Calculated properties

| compound | symmetry | theory | remark | result |
|---|---|---|---|---|
| ThGeTe | I4/mmm | r2SCAN+rVV10 | - | nearest neighbours (Ge–Ge) 2.98 Å; nearest neighbours (Th–Ge) 3.08 Å; nearest neighbours (Th–Te) 3.22 Å |
| Cs₃FeBr₅ | I4/mcm | r2SCAN+U+rVV10 | without LO-TO splitting | highest zone-center phonon 248 cm-1 |